First-principles data

Calculations on gaseous WF5Cl⁺ (doublet, cation of: chloropentafluorotungsten) with ωB97X-D3(BJ) yield a shortest distance from the central tungsten atom to a ligand fluorine atom of 1.776 Å, a longest W–F distance from the central atom to a ligand of 1.808 Å, a W–Cl distance of 2.645 Å, a θ_min(Cl–W–F) of 77 deg, a largest Cl–W–F bond angle of 180 deg and a minimum F-W-F angle of 89 deg.

With ωB97X-D3(BJ), we obtain for gaseous WF5(OiPr) (name: pentafluoro(isopropoxo)tungsten) a shortest distance from the central tungsten atom to a ligand fluorine atom of 1.847 Å, a longest W–F distance from the central atom to a ligand of 1.857 Å, a W–O distance of 1.803 Å, a minimum F-W-F angle of 86 deg, a largest F–W–F bond angle of 178 deg and a θ_min(F–W–O) of 88 deg.

With ωB97X-D3(BJ), we obtain for gaseous WF5(SMe)⁻ (doublet, anion of: pentafluoro(methanethiolato)tungsten) a shortest distance from the central tungsten atom to a ligand fluorine atom of 1.902 Å, a longest W–F distance from the central atom to a ligand of 1.941 Å, a W–S distance of 2.360 Å, a minimum F-W-F angle of 88 deg, a largest F–W–F bond angle of 177 deg and a θ_min(F–W–S) of 91 deg.

With ωB97X-D3(BJ), we obtain for gaseous WF6(SMe2)⁺ (doublet, in loosely held pieces, cation of: (dimethyl sulfide)hexafluorotungsten) a shortest W–F distance of 1.815 Å and a W–S distance of 3.994 Å.